First-principles data

At the DFT (PBEsol) level, Li2NiBr5 [Cm] shows a smallest first-neighbour distance of lithium of 2.608 Å and a longest Li bond length in the first coordination shell of 2.675 Å.

At the DFT (r2SCAN) level, monoclinic intermetallic Cu4LiAl [C2/m] shows a smallest first-neighbour distance of lithium of 2.552 Å and a longest Li bond length in the first coordination shell of 2.622 Å.